First-principles data

When the band of the C-C stretch of CH2 bonded to C and Ru (mixed with the C-C stretch of CH3 bonded to C; one mode per cell) at the reacting site after the step Ru(dmbd)(CO)3 → Ru(dmbd)(CO)2* + CO* (dmbd = 2,3-dimethylbutadiene) on clean W(110) surface (1.1 nm² cell) is calculated with r2SCAN+rVV10 (remark: not checked against measurements; the product may have lower forms), the infrared intensity (per cell, field normal to the surface) is 0.6 km/mol.

We ran rev-vdW-DF2//r2SCAN+rVV10 on Hf(NMe2)4 adsorbed on hydroxylated monoclinic ZrO2(001), with 7.5 bridging OH per nm² (coverage 0.93 per nm², reacted: HfC8H26N4 (with H2 from the surface, on O)) (remark: not checked against measurements; other products may be lower) and found that its reactive adsorption energy from the gas (negative if exothermic) is -2.77 eV.

When oxygen vacancy near the a-HfO2/a-Al2O3 interface (1.9 Å into the amorphous HfO2 from interface 1, at a site bonded to 3 Hf) is calculated with r²SCAN (remark: one site in one model; one charge is only metastable; the glass itself may hold the carrier; the defect moves or rebonds away from this site; a lower structure may be missing; the same calculation in HSE06 missed its lab check), the transition level above valence band of amorphous HfO2 (+2/+1) is 4.67 eV.

We ran LAK on r2SCAN geometries on an O atom (bonded to 2 Ga and 1 Zn; 2.76 Å from the defect) at interstitial H (charge -1; as H on metal; nearest metals In at 1.9 Å, Ga at 1.9 Å, Zn at 2.0 Å, Ga at 3.1 Å and Ga at 3.3 Å) in amorphous In-Ga-Zn oxide (In:Ga:Zn = 1:3:2) (remark: such values missed their lab check; a learned potential made the glass; usually not the lowest form at this charge) and found that its quadrupole coupling C_Q of ¹⁷O is 4.84 MHz.

When Sr-substituted ZnO (P63mc, Zn-site dopant fraction 1.39%, dopant density 5.9×10²⁰ cm⁻³) (periodic array of neutral dopants, at the undoped r2SCAN lattice, no spin-orbit coupling) is calculated with r²SCAN (remark: not checked against measurements), the number of free carriers per dopant in the host's bands is 0.00.

When the reaction SiH2Cl2(g) + H* → SiHCl2* + H2(g) (exchange with a surface group; the two bonds swap partners) at a surface Sn atom next to Ge on Ge(001)-(2×1)-H surface (2.56 nm² cell) is calculated with r2SCAN+rVV10, the Si-Sn distance at the transition state (a bond that the reaction forms) is 2.97 Å, the H-H distance at the transition state (a bond that the reaction forms) is 1.21 Å, the Si-H distance at the transition state (a bond that the reaction breaks) is 1.64 Å, the Sn-H distance at the transition state (a bond that the reaction breaks) is 2.07 Å and the lower bound on the transition state's imaginary frequency is 1073 cm-1.

When an O atom (neighbours Zn at 1.98 Å (which has 4 O), In at 2.07 Å (6 O), In at 2.25 Å (6 O)) in amorphous In-Zn mixed oxide with a molar In-to-Zn ratio of 2:1 (defect-free, quenched sample 7, 1 eV broadening, energy scale calibrated to ZnO's measured peak) is calculated with r2SCAN with half a core hole (remark: not checked against measurements; a learned potential made the glass), the peak cross-section of the O K-edge absorption (1st of 3 peaks) is 0.95 Mb, the peak cross-section of the O K-edge absorption (2nd of 3 peaks) is 0.93 Mb and the peak cross-section of the O K-edge absorption (3rd of 3 peaks) is 0.99 Mb.

We ran r2SCAN+rVV10 on the ligand transfer O* + SF4 → O-SF3* + F*, which hands F to a top Cu atom (originally bonded to 3 O) on clean CuO(111) (1.39 nm² cell) (remark: r2SCAN+rVV10 distorts this crystal's cell) and found that its zero-point correction to the reaction energy (from the separated reactants to the product) is 0.01 eV.

When an O atom (bonded to 1 In and 2 Ga; 3.82 Å from the defect) at interstitial H (charge +1; as a hydroxyl; nearest metals Ga at 2.3 Å, Ga at 2.5 Å, In at 2.5 Å, Ga at 2.6 Å and Ga at 3.0 Å) in amorphous In-Ga oxide (In:Ga = 1:5) is calculated with r²SCAN (remark: such values missed their lab check; a learned potential made the glass), the quadrupole coupling C_Q of ¹⁷O is 5.45 MHz and the field-gradient asymmetry η is 0.76.

When the Fe_La defect in A-type lanthanum sesquioxide (net spin 6 μB at charge +1 and 5 μB at charge 0) is calculated with HSE (remark: such energies were too low in their lab check), the vertical emission energy if radiative (electron capture at charge +1) is 3.40 eV.

When a gallium dangling bond back-bonded to three N atoms with an H atom added, near the interface of Si3N4 on the polar faces of GaN (0.6 Å into the GaN from interface 1, the Ga face, (0001), of GaN against Si3N4) is calculated with HISS (remark: one site in one model; the defect moves or rebonds away from this site; a lower structure may be missing; not checked against measurements), the binding energy (positive if bound) relative to a free H atom (Fermi level at the CBM of GaN) is 2.20 eV.

When gaseous MgCl(NEtMe) (name: chloro(ethylmethylamido)magnesium) is calculated with ωB97M-V//ωB97X-D3(BJ), the Mg 3s share of the extra electron's orbital in the relaxed anion is 59 %, the Cl 3p share of the extra electron's orbital in the relaxed anion is 5 %, the share of the extra electron's orbital in the relaxed anion that lies outside the free atoms' occupied shells is 27 % and the root-mean-square radius of the extra electron's orbital in the relaxed anion is 2.4 Å.

When the Y_Hf defect in polar orthorhombic hafnium(IV) oxide (Pca21) (charge 0, spin 1/2, about C1 symmetry, nucleus: Hf with 7 O at 2.09 to 2.21 Å, 2.13 Å from the atom with the most spin) is calculated with DD-PBE0 on HSE06 geometries (remark: a lower, rearranged state exists; the defect's images may have set the spin's place; the electron may be partly the host's own), the net spin on the atom (in its Voronoi cell) is -0.008 electrons.

We ran transition-state theory on rev-vdW-DF2 on r2SCAN+rVV10 geometries on one triplet O2 molecule in La2Si2O7 glass (remark: not checked against measurements; a learned potential made the glass; the search can miss sites where the gas takes an electron or reacts; uncertain by an order of magnitude or more; a real film may be far more permeable; in some cells one of the path's saddles is unconfirmed, so the barrier may be too low, or a lower path may be missing, or the barrier is only a lower bound for its path) and found that its log10 of the permeability in mol/(m s Pa) (dilute gas, 25 °C, median over 5 cells) is -47.2, its log10 of the permeability in mol/(m s Pa) (dilute gas, 200 °C, median over 5 cells) is -35.6, its log10 of the permeability in mol/(m s Pa) (dilute gas, 400 °C, median over 5 cells) is -29.7 and its log10 of the permeability in mol/(m s Pa) (dilute gas, 900 °C, median over 5 cells) is -23.6.

When the surface step AlCl3* + CuI* → AlCl3I* + Cu* on the Al/Cu-terminated (101) surface of θ-CuAl2 is calculated with harmonic transition-state theory on r2SCAN+rVV10//rev-vdW-DF2 (remark: the same calculation in rev-vdW-DF2 missed its lab check on barriers; only an estimate, as no saddle converged; further bonds break past the saddle), the log10 of the forward rate constant in s⁻¹ (200 °C, per site at unit coverages) is 1.7, the log10 of the forward rate constant in s⁻¹ (300 °C, per site at unit coverages) is 3.6, the log10 of the forward rate constant in s⁻¹ (400 °C, per site at unit coverages) is 4.9 and the log10 of the backward rate constant in s⁻¹ (300 °C, per site at unit coverages) is 11.0.

We ran RPBE//rev-vdW-DF2 on the elementary step AlH(CH3)Cl* → AlH(CH3)* + Cl* on the Al/Cu-terminated η2-CuAl(001) surface, with cell axes ordered b < c < a and found that its activation barrier from the adsorbed reactant is 0.44 eV and its energy of the transition state relative to the gas-phase reactant is -0.94 eV.